HSE06 on r²SCAN geometries predicts that an In atom (bonded to 6 O at 2.03 to 2.33 Å) in amorphous InGaZnO_x (In/Ga/Zn molar ratio 4/2/3) (non-defective cell, melt-quench realization 4) (remark: such values missed their lab check, which had only other elements; a learned potential made the glass) has a ¹¹⁵In NMR quadrupolar coupling parameter C_Q of 285 MHz. r²SCAN with semicore states gives an In atom (bonded to 6 O at 2.11 to 2.44 Å) in a-InZnO (In:Zn = 2:1) (non-defective cell, melt-quench realization 2) (remark: such values missed their lab check, which had only other elements; a learned potential made the glass) a ¹¹⁵In NMR quadrupolar coupling parameter C_Q of 317 MHz. LAK on r²SCAN geometries predicts that an In atom (bonded to 6 O at 2.13 to 2.27 Å) (the higher in coupling of 2 such) in amorphous InGaZnO_x (In/Ga/Zn molar ratio 5/1/3) (non-defective cell, melt-quench realization 2) (remark: such values missed their lab check, which had only other elements; a learned potential made the glass) has a ¹¹⁵In NMR quadrupolar coupling parameter C_Q of 123 MHz. LAK on r²SCAN geometries predicts that an In atom (bonded to 5 O; 3.03 Å from the defect) at interstitial H (charge -1; as H on metal; nearest metals Zn at 1.7 Å, Ga at 1.9 Å, Zn at 2.6 Å, Ga at 2.9 Å and In at 3.0 Å) in amorphous InGaZnO_x (In/Ga/Zn molar ratio 1/2/1) (remark: such values missed their lab check, which had only other elements; a learned potential made the glass; usually not the lowest form at this charge; includes a lasting rearrangement of the glass) has a ¹¹⁵In NMR quadrupolar coupling parameter C_Q of -276 MHz. LAK on r²SCAN geometries gives an In atom (bonded to 6 O at 2.07 to 2.56 Å) in amorphous InGaZnO_x (In/Ga/Zn molar ratio 2/1/2) (non-defective cell, melt-quench realization 1) (remark: such values missed their lab check, which had only other elements; a learned potential made the glass) a ¹¹⁵In NMR quadrupolar coupling parameter C_Q of -224 MHz. r2SCAN gives an In atom (bonded to 5 O at 2.07 to 2.32 Å) in amorphous InGaZnO_x (In/Ga/Zn molar ratio 3/1/1) (non-defective cell, melt-quench realization 2) (remark: such values missed their lab check, which had only other elements; a learned potential made the glass) a ¹¹⁵In NMR quadrupolar coupling parameter C_Q of 199 MHz and an asymmetry parameter of the nuclear quadrupole interaction of 0.78. r2SCAN predicts that an In atom (bonded to 5 O; to 6 O without the defect; 2.82 Å from the defect) at an O vacancy (charge +2; the missing O was bonded to 3 In and 1 Ga; nearest metals In at 2.2 Å, In at 2.4 Å, Ga at 2.6 Å, In at 2.8 Å and In at 3.8 Å) in amorphous In-Ga-Zn oxide (In:Ga:Zn = 4:1:1) (remark: such values missed their lab check, which had only other elements; a learned potential made the glass) has a ¹¹⁵In NMR quadrupolar coupling parameter C_Q of 197 MHz and an asymmetry parameter of the nuclear quadrupole interaction of 0.40. r2SCAN gives an In atom (bonded to 5 O; to 6 O without the defect; 3.20 Å from the defect) at interstitial H (charge -1; as H on metal; nearest metals Zn at 1.7 Å, Zn at 1.9 Å, In at 2.5 Å, Zn at 2.6 Å and Zn at 2.7 Å) in a-InZnO (In:Zn = 1:5) (remark: such values missed their lab check, which had only other elements; a learned potential made the glass; usually not the lowest form at this charge) a ¹¹⁵In NMR quadrupolar coupling parameter C_Q of 135 MHz and an asymmetry parameter of the nuclear quadrupole interaction of 0.21. LAK on r²SCAN geometries predicts that an In atom (bonded to 5 O; to 4 O without the defect; 3.21 Å from the defect) at an O vacancy holding one H (charge +1; as H on metal; the missing O was bonded to 3 In; nearest metals In at 1.8 Å, In at 2.2 Å, In at 2.3 Å, In at 3.2 Å and In at 3.6 Å) in amorphous InGaZnO_x (In/Ga/Zn molar ratio 10/1/1) (remark: such values missed their lab check, which had only other elements; a learned potential made the glass) has a ¹¹⁵In NMR quadrupolar coupling parameter C_Q of 233 MHz. r2SCAN predicts that an In atom (bonded to 5 O; 3.12 Å from the defect) at interstitial H (charge +1; as a hydroxyl; nearest metals In at 2.6 Å, In at 2.6 Å, In at 2.7 Å, In at 3.1 Å and In at 3.3 Å) in amorphous In-Ga-Zn oxide (In:Ga:Zn = 3:1:2) (remark: such values missed their lab check, which had only other elements; a learned potential made the glass) has a ¹¹⁵In NMR quadrupolar coupling parameter C_Q of -365 MHz and an asymmetry parameter of the nuclear quadrupole interaction of 0.40. r²SCAN with semicore states gives an In atom (bonded to 4 O at 2.01 to 2.18 Å) in a-InGaO (In:Ga = 3:1) (non-defective cell, melt-quench realization 2) (remark: such values missed their lab check, which had only other elements; a learned potential made the glass) a ¹¹⁵In NMR quadrupolar coupling parameter C_Q of -338 MHz. r²SCAN with semicore states predicts that an In atom (bonded to 6 O at 2.06 to 2.30 Å) in a-InGaO (In:Ga = 1:1) (non-defective cell, melt-quench realization 3) (remark: such values missed their lab check, which had only other elements; a learned potential made the glass) has a ¹¹⁵In NMR quadrupolar coupling parameter C_Q of -283 MHz. HSE06 on r²SCAN geometries predicts that an In atom (bonded to 6 O; 2.61 Å from the defect) at interstitial H (charge +1; as a hydroxyl; nearest metals Zn at 2.3 Å, In at 2.5 Å, In at 2.6 Å, Ga at 2.8 Å and Zn at 3.0 Å) in InGaZnO<sub>4</sub> in the amorphous phase (remark: such values missed their lab check, which had only other elements; a learned potential made the glass) has a ¹¹⁵In NMR quadrupolar coupling parameter C_Q of 134 MHz. HSE06 on r²SCAN geometries gives an In atom (bonded to 5 O at 2.00 to 2.29 Å) in amorphous In-Ga-Zn oxide (In:Ga:Zn = 2:2:1) (defect-free, quenched sample 7) (remark: such values missed their lab check, which had only other elements; a learned potential made the glass) a ¹¹⁵In NMR quadrupolar coupling parameter C_Q of -427 MHz. HSE06 on r²SCAN geometries predicts that an In atom (bonded to 5 O; 2.72 Å from the defect) at interstitial H (charge -1; as a hydroxyl; nearest metals Zn at 2.1 Å, Zn at 2.3 Å, Ga at 2.3 Å, In at 2.7 Å and In at 3.0 Å) in amorphous InGaZnO_x (In/Ga/Zn molar ratio 2/1/1) (remark: such values missed their lab check, which had only other elements; a learned potential made the glass; it may ionize in a larger cell; metals trap two of the electrons, and in HSE06 such forms are almost never as stable as charge +1; the sign means little, as η is near 1) has a ¹¹⁵In NMR quadrupolar coupling parameter C_Q of -46 MHz. r2SCAN gives an In atom (bonded to 4 O; to 5 O without the defect; 2.92 Å from the defect) at interstitial H (charge -1; as H on metal; nearest metals In at 1.9 Å, In at 2.0 Å, In at 2.9 Å, In at 3.1 Å and In at 3.1 Å) in In<sub>2</sub>O<sub>3</sub> in the amorphous phase (remark: such values missed their lab check, which had only other elements; a learned potential made the glass; usually not the lowest form at this charge; the sign means little, as η is near 1) a ¹¹⁵In NMR quadrupolar coupling parameter C_Q of -112 MHz and an asymmetry parameter of the nuclear quadrupole interaction of 0.99.